Calculated properties

| formula | method | Hf-N bond distance to the departing ligand in the reactant complex [Å] | total Mayer-Wiberg bond order to the leaving ligand | relaxed force constant of the breaking bond [N/m] | atoms-in-molecules (AIM) charge on the leaving ligand in the reactant [e] | electronic dissociation energy to unrelaxed fragments [kJ mol⁻¹] |
|---|---|---|---|---|---|---|
| the gas-phase reaction Hf(NH2)2(NMe2)2 → Hf(NH2)2(NMe2) + NMe2 | PBE0-D3(BJ) | 2.031 | 0.95 | 295 | -0.61 | 403 |